Calculations on rhombohedral Sb2Te3 (R-3m) with r2SCAN+rVV10 yield a direction-averaged CLTE at room temperature (full QHA with r2SCAN) of 18.4 ppm/K and a percentage of the positive CTE contribution offset by negative-Grüneisen modes at room temperature (r2SCAN) of 1 %.